DFT results

orthorhombic SbOF3 (Cmc21, no. 36) by r2SCAN+rVV10 → theoretical density 5.01 g/cc, decomposition energy ΔEd (compound minus competing phases) 3 meV atom⁻¹, cohesive energy 3.83 eV/atom
TlIn2Cl3 (Cmcm) by r2SCAN → effective mass of electrons 0.30 m0
cubic PaHfTc2 (Fm-3m, no. 225) by r2SCAN → heat of formation -0.38 eV/atom
tetragonal Mo2CH (I41/amd, no. 141) by PBEsol → magnetic moment 0.00 μB/atom
hexagonal FeRu3 (P63/mmc, no. 194) by r2SCAN (remark: the magnetic order is undecided) → magnetic moment 0.25 μB/atom
orthorhombic Au3In (Pmmn, no. 59) by r2SCAN → magnetic moment 0.00 μB/atom
NaCrSe (P4/nmm) by r2SCAN+rVV10 → V/N 20.0 Å³ per atom
cubic YScS2 (Fd-3m, no. 227) by PBEsol → magnetic moment 0.00 μB/atom